First-principles data

Task: estimate the PET-MAD-S 1.6 (machine-learned potential) result for ordered Mg₀.₂Zn₀.₈Se (space group I4̄m2, No. 119).
Answer: E_f -0.99 eV per atom

Task: estimate the r2SCAN result for Mg2Y3Ag (space group P4/mmm).
Answer: E_f -0.19 eV per atom

Q: What does r2SCAN give for MoHfSe₄ (space group C2/m, No. 12) (remark: doubtful: it includes the strain energy of another functional's geometry)?
A: The E_f is -0.97 eV per atom.

Task: estimate the rev-vdW-DF2 result for Hf₄ON (space group Cmmm, No. 65) (remark: doubtful: it includes the strain energy of another functional's geometry).
Answer: E_f -1.62 eV per atom

Task: estimate the SevenNet-l3i5 (machine-learned potential) result for TiLiNO (space group Pmmn, No. 59).
Answer: E_f -2.03 eV per atom

Task: estimate the PBEsol result for La₂Na₂SeS₃ (space group Cm, No. 8).
Answer: E_f -1.83 eV per atom

Q: What does TM give for CuZrSn (space group P63mc) (remark: doubtful: it includes the strain energy of another functional's geometry)?
A: The E_f is -0.50 eV per atom.

Q: What does LDA give for SnPbAg₂S₂Se₂ (space group C2, No. 5)?
A: The E_f is -0.28 eV per atom.

Task: estimate the mBEEF result for NiW (space group Cmcm, No. 63).
Answer: E_f 0.04 eV per atom

Task: estimate the PET-OMat-S (machine-learned potential) result for Al₄FeTi₃ (space group P4/mmm, No. 123).
Answer: E_f -0.39 eV per atom

Q: What does PBEsol give for V₂NbZrGe₂ (space group P4mm, No. 99)?
A: The E_f is -0.62 eV per atom.

Q: What does PET-OMAD-S (machine-learned potential) give for Ti2Hf3WC3 (space group P3m1)?
A: The E_f is -0.60 eV per atom.

Task: estimate the LDA result for BiSb3P4S4 (space group P1).
Answer: E_f -0.06 eV per atom

Task: estimate the RPA@r2SCAN result for ordered W₀.₅Mo₀.₅ (space group Cmmm, No. 65).
Answer: E_f -0.01 eV per atom

Q: What does r2SCAN+rVV10+SOC give for Bi₂SrS₄ (space group R3̄m, No. 166)?
A: The E_f is -0.96 eV per atom.

Q: What does vdW-DF3-opt2 give for CaAg₂GeCl₆ (space group R3, No. 146)?
A: The E_f is -1.28 eV per atom.

Task: estimate the r2SCAN result for In₅AgLa (space group P4/mmm, No. 123).
Answer: E_f -0.36 eV per atom

Q: What does SevenNet-l3i5+D3(BJ) (machine-learned potential) give for Nb₂TaP₃ (space group Imm2, No. 44)?
A: The E_f is -1.06 eV per atom.

Q: What does PBEsol give for Bi₂Sb₄O₈Te (space group P1̄, No. 2)?
A: The E_f is -1.13 eV per atom.

Task: estimate the r2SCAN+SOC result for Cu₂AgPd₃ (space group P4/mmm, No. 123).
Answer: E_f -0.10 eV per atom

Q: What does rev-vdW-DF2 give for Al₄PtGe (space group P4/mmm, No. 123)?
A: The E_f is -0.46 eV per atom.

Task: estimate the HSE06 result for Sc₃CdC (space group Pm3̄m, No. 221).
Answer: E_f -0.58 eV per atom

Task: estimate the OFR2 result for AlNi (space group P3m1, No. 156).
Answer: E_f -0.26 eV per atom
Measurements on AlNi (B2, Pm-3m) find a formation enthalpy of -120 kJ/mol.

Q: What does HSE06 give for Ga₃Sb₃Te₄Se₂ (space group P1̄, No. 2)?
A: The E_f is -0.16 eV per atom.

Task: estimate the MS2 result for Ag₂Cu₃Ni (space group P3̄m1, No. 164) (remark: doubtful: it includes the strain energy of another functional's geometry).
Answer: E_f 0.17 eV per atom

Task: estimate the BEEF-vdW result for Mo₂PtReS₈ (space group P6̄m2, No. 187).
Answer: E_f -0.45 eV per atom

Q: What does HSE06 give for ScCuSiTe₄ (space group I4̄, No. 82)?
A: The E_f is -0.51 eV per atom.

Q: What does LDA give for AlAsO₄ (space group Cmcm, No. 63) (remark: doubtful: it includes the strain energy of another functional's geometry)?
A: The E_f is -2.31 eV per atom.
As measured, AlAsO4 (P3121) has a formation enthalpy of -1431.1 kJ/mol (298.15 K).

Task: estimate the OFR2 result for CrMgSr₂O₆ (space group I4/m, No. 87) (remark: doubtful: it includes the strain energy of another functional's geometry).
Answer: E_f -2.49 eV per atom

Q: What does SCAN+rVV10 give for Zn₂Pb₂S₃Te (space group Pm, No. 6)?
A: The E_f is -0.60 eV per atom.

Q: What does LDA give for AlZnZr₂ (space group Pmmm, No. 47)?
A: The E_f is -0.38 eV per atom.

Q: What does PBEsol give for WMo2O8 (space group P-3m1) (remark: doubtful: it includes the strain energy of another functional's geometry)?
A: The E_f is -1.96 eV per atom.